Compound, Symmetry, Theory, Bulk elastic modulus [GPa], expt.
ordered TiFeRhIn0.5Ga0.5, P-4m2, DFT (r2SCAN), 160, -
Al3Mo2Ti4, C2/m, DFT (r2SCAN), 141, -
La-123 (Ba2LaCu3O7), Pmmm, DFT (r2SCAN), 124, -
Ga3Pd2, P-3m1, DFT (r2SCAN), 119, -
CoNi, Pnma, DFT (r2SCAN), 225, -
Pb, Fm-3m, DFT (r2SCAN), 44, bulk modulus 46 GPa (293 K)
trimanganese carbide (Mn3C), Pnma, DFT (r2SCAN), 115, -
PdW2Ta3, P4/mmm, DFT (r2SCAN), 238, -
MoV2Hf, Immm, DFT (r2SCAN), 127, -
ZrNa2Ge2O7, P-1, DFT (r2SCAN), 80, -
Ba3Gd4O9, R32, DFT (r2SCAN), 106, -
ZnCr4V5, P4/mmm, DFT (r2SCAN), 125, -
Y4SbAsS2, P2/m, DFT (r2SCAN), 82, -
Zn4RhBa2, I4/mmm, DFT (r2SCAN), 38, -
CoTbSi3, I4mm, DFT (r2SCAN), 133, -
In4GeS3, I4/mmm, DFT (r2SCAN), 67, -
C10H8MnN14, P-1, r²SCAN+rVV10, 15, -
NiRhZn2, Fm-3m, DFT (r2SCAN), 184, -
La8P3Te3S, R-3m, r²SCAN+rVV10, 63, -
HfPt9In2, P4/mmm, DFT (r2SCAN), 227, -
FeNi5, Amm2, DFT (r2SCAN), 213, -
Zn2Nb3N, P4132, DFT (r2SCAN), 204, -
PdCo3, I4/mmm, DFT (r2SCAN), 196, -
Fe2Pd5, C2/c, DFT (r2SCAN), 174, -
In3NiY3Ge2, P-62m, DFT (r2SCAN), 81, -
Ga3Au2RhMg3, P-62m, DFT (r2SCAN), 92, -
BaCaZn2Ga2, P-3m1, DFT (r2SCAN), 46, -
YNiRu2Ga4, R-3m, DFT (r2SCAN), 130, -
CoBaF5, P212121, r²SCAN+U, 43, -
TaFeCa2O6, P21/c, r²SCAN+U, 177, -
CeNiGe2, Cmcm, DFT (r2SCAN), 97, -
ReLi5N4, Pmmn, DFT (r2SCAN), 76, -